DFT results

When Al1 Rh1 (Pm3̄m) (pure shear stress on the (110) plane in the [11̄1] direction) is calculated with r²SCAN, the minimum eigenvalue of the acoustic tensor at 24.5% shear strain is 18.3 GPa. When Si2 Ti1 (P6₂22) (C40 crystal, stretched in the [21̄1̄0] direction, cell otherwise free to relax) is calculated with r²SCAN, the effective elastic modulus of the slowest sound wave at tensile strain ε = 12.5% is 39.7 GPa. We ran r²SCAN on Ni2Al3 (P-3m1) (D513 structure, in shear on (0001) along [-12-10], other stresses relaxed) (remark: the indices depend on the axes' setting, which may be turned 180° about c from the usual one) and found that its minimum eigenvalue of the acoustic tensor at 17.5% shear strain is 34.2 GPa. We ran r²SCAN on Al2 Pt1 (Fm3̄m) (CaF2-type, under uniaxial tensile stress along [110]) (remark: past the first instability in r2SCAN) and found that its effective elastic modulus of the slowest sound wave at tensile strain ε = 17.5% is 3.5 GPa. When F1 Li1 (Fm3̄m) (stretched along [100], otherwise unconstrained) is calculated with r²SCAN, the effective elastic modulus of the slowest sound wave at tensile strain ε = 5% is 33.6 GPa and the effective elastic modulus of the slowest sound wave at tensile strain ε = 7.5% is 27.1 GPa. We ran r²SCAN on AlN (F-43m) (in tension along [100], other stresses relaxed) and found that its effective elastic modulus of the slowest sound wave at tensile strain ε = 15% is 11.8 GPa and its effective elastic modulus of the slowest sound wave at tensile strain ε = 20% is 1.5 GPa.